Simulation summary

VTa2N3 [#46] was studied in GGA-PBEsol, where its compression modulus equals 309 GPa.
Within optB88-vdW, GaSbSe4 [P-42c] is found to have a lowest zone-centre optic mode frequency (negative when imaginary) of 23.32 cm⁻¹.